Computed values

With DFT-r2SCAN, we obtain for In2W3O12 (space group Pbcn) a magnetic moment per atom of 0.00 μB/atom.
With DFT-HSE06, we obtain for gallium aluminum nitride (GaAlN$_2$) (space group Pmc2$_1$, orthorhombic) a magnetic moment per atom of 0.00 μB/atom.
With DFT-r2SCAN, we obtain for intermetallic CaNi$_4$Ga$_2$ (space group P4$_2$/mnm, tetragonal) a magnetic moment per atom of 0.00 μB/atom.
With DFT-HSE06, we obtain for LaTiSbO6 (space group P312) a magnetic moment per atom of 0.00 μB/atom.
With r2SCANh, we obtain for C$_{16}$O$_{48}$SnTi$_7$ (space group P-1, triclinic) a magnetic moment per atom of 0.00 μB/atom.
With DFT-r2SCAN, we obtain for calcium indium nitride (Ca$_3$InN$_3$) (space group P6$_3$/m, hexagonal) a magnetic moment per atom of 0.00 μB/atom.
Calculations on TiTa2Mo (space group F-43m) with DFT-r2SCAN yield a magnetic moment per atom of 0.00 μB/atom.
Calculations on FePd7 (space group I4/mmm) with DFT-r2SCAN yield a magnetic moment per atom of 0.72 μB/atom.
With DFT-r2SCAN, we obtain for Sc7HfB16 (space group P6/mmm) a magnetic moment per atom of 0.00 μB/atom.
Calculations on In$_2$Na$_2$S$_6$Si (space group Cc, monoclinic) with r2SCAN+rVV10 yield a magnetic moment per atom of 0.00 μB/atom.
Calculations on cadmium zinc tin arsenide (CdZnSn$_2$As$_4$) (space group I-4, tetragonal) with DFT-r2SCAN yield a magnetic moment per atom of 0.00 μB/atom.
Calculations on intermetallic Y$_2$MgCo$_2$ (space group Immm, orthorhombic) with DFT-r2SCAN yield a magnetic moment per atom of 0.00 μB/atom.
Calculations on cobalt manganese titanium sulfide (CoMn$_2$Ti$_2$S$_8$) (space group C2/m, monoclinic) with DFT-r2SCAN yield a magnetic moment per atom of 0.69 μB/atom.
Calculations on magnesium chromium palladium antimonide (Mg$_8$CrPd$_{40}$Sb$_7$) (space group I4/mmm, tetragonal) with DFT-r2SCAN yield a magnetic moment per atom of 0.00 μB/atom.
Calculations on scandium iridium germanide (Sc$_2$Ir$_{12}$Ge$_7$) (space group P-6, hexagonal) with DFT-r2SCAN yield a magnetic moment per atom of 0.00 μB/atom.
With r2SCANh, we obtain for calcium nickel platinum phosphide (Ca$_2$NiPtP$_2$) (space group Pmc2$_1$, orthorhombic) a magnetic moment per atom of 0.00 μB/atom.
With DFT-r2SCAN, we obtain for sodium zinc oxide (Na$_2$ZnO$_2$) (space group P2$_1$/c, monoclinic) a magnetic moment per atom of 0.00 μB/atom.
With r2SCAN+rVV10, we obtain for CsUF$_6$ (cesium hexafluorouranate(V)) (space group R-3, rhombohedral) (remark: the magnetic order is undecided) a magnetic moment per atom of 0.12 μB/atom.
Calculations on Zr2PtAl3 (space group P63/mmc) with DFT-r2SCAN yield a magnetic moment per atom of 0.00 μB/atom.
Calculations on barium niobium oxide (Ba$_2$NbO$_4$) (space group I4/mmm, tetragonal) with r2SCAN+rVV10 yield a magnetic moment per atom of 0.00 μB/atom.
With DFT-r2SCAN, we obtain for neptunium niobium oxide (NpNbO$_4$) (space group C2/c, monoclinic) a magnetic moment per atom of 0.00 μB/atom.
With r2SCANh, we obtain for magnesium hafnium titanium oxide (Mg$_{16}$HfTi$_7$O$_{32}$) (space group C2, monoclinic) a magnetic moment per atom of 0.00 μB/atom.
Calculations on RbAlO$_2$ (rubidium aluminate) (space group Fd-3m, cubic) with DFT-r2SCAN yield a magnetic moment per atom of 0.00 μB/atom.
Calculations on Te5O4F22 (space group I41/a) with r2SCAN+rVV10 yield a magnetic moment per atom of 0.00 μB/atom.
With DFT-r2SCAN, we obtain for Na$_2$Ti$_4$O$_9$ (sodium tetratitanate) (space group C2/m, monoclinic) a magnetic moment per atom of 0.00 μB/atom.
Calculations on CaMg6O(AsO4)4 (space group R-3m) with DFT-r2SCAN yield a magnetic moment per atom of 0.00 μB/atom.
Calculations on intermetallic MnFe$_8$ (space group I4/mmm, tetragonal) with DFT-r2SCAN yield a magnetic moment per atom of 0.00 μB/atom.
With DFT-r2SCAN, we obtain for intermetallic AuPb (space group P6$_3$/mmc, hexagonal) a magnetic moment per atom of 0.00 μB/atom.
With DFT-r2SCAN, we obtain for Y3CuO6 (space group P-1) a magnetic moment per atom of 0.00 μB/atom.
With r2SCAN+rVV10, we obtain for cesium tin selenide (Cs$_2$SnSe$_3$) (space group C2/m, monoclinic) a magnetic moment per atom of 0.00 μB/atom.
With DFT-r2SCAN, we obtain for Ca2Pd2Bi (space group Fdd2) a magnetic moment per atom of 0.00 μB/atom.
Calculations on Ca$_6$FNSn$_2$ (space group Fm-3m, cubic) with DFT-HSE06 yield a magnetic moment per atom of 0.00 μB/atom.